a Si dangling bond (backed by three C) near the interface of SiO2 on 4H-SiC(11-20), 0.8 Å into the 4H-SiC from interface 1, total charge 0, reaction: Si-H + H′2 → Si-H′ + HH′ by HSE (remark: one path at one site in one model; an end point may not be fully relaxed; the products have a lower arrangement; this method missed its lab check) => energy of the final state with respect to the neutral passivated site alone and a free H<sub>2</sub> molecule 0.22 eV
a Ga dangling bond (backed by two As and one O) near the interface of Al2O3 on Ga-terminated GaAs(001), 0.8 Å into the GaAs from interface 1, the upper cation-terminated (001) face of GaAs against Al2O3, total charge 0, reaction: among the atoms of Ga-H + H′2, a step that breaks Al-H and H-H and forms Ga-H and H-H by RPBE (remark: one path at one site in one model; not checked against measurements) => energy of the final state with respect to the neutral passivated site alone and a free H<sub>2</sub> molecule 1.04 eV